DFT results

Task: estimate the DFT-r2SCAN result for BaSm4Si3O12Se (#174) (remark: 4f moments left out).
Answer: magnetic moment 0.00 μB per atom

Task: estimate the DFT-r2SCAN result for the (10-2) surface of Tl2HfTe3 (P21/m).
Answer: surface energy 0.14 J/m²

Q: What does DFT-r2SCAN give for La5IrSe4 (#87)?
A: The magnetic moment is 0.00 μB per atom.

Task: estimate the r2SCAN+U result for La8Cu7CrO24 (#221) (remark: the magnetic order is undecided).
Answer: magnetic moment 0.08 μB per atom

Task: estimate the DFT-r2SCAN result for the (001) facet of CaCo2Si3 (#139).
Answer: adsorption energy of whole NH3 in r2SCAN -0.78 eV

Task: estimate the PBE0 result for ZrSiO4 (#141).
Answer: calculated least direct gap 7.56 eV, density 4.66 g/cm³ and energy above competing phases -22 meV/atom
In experiments on ZrSiO4 (I41/amd), the density is 4.7 g/cm³ (zircon, 298 K).

Q: What does r2SCANh give for PbGa26N27 (#225)?
A: The calculated band gap is 0.00 eV.

Q: What does DFT-r2SCAN give for NaYOsH6 (#216)?
A: The formation energy is -0.59 eV per atom.

Task: estimate the DFT-r2SCAN result for NiHf2N2 (#164).
Answer: shear modulus 29 GPa and Young's modulus 82 GPa

Task: estimate the DFT-r2SCAN result for cubic antiperovskite Ca3BiN.
Answer: calculated band gap 0.74 eV

Q: What does DFT-r2SCAN give for the (100) facet of BeCdGe2P4 (#82)?
A: The surface energy is 0.74 J/m².

Q: What does RPBE give for the (30-1) facet of ZrTa3N6 (#11)?
A: The adsorption energy of H by RPBE is -0.17 eV.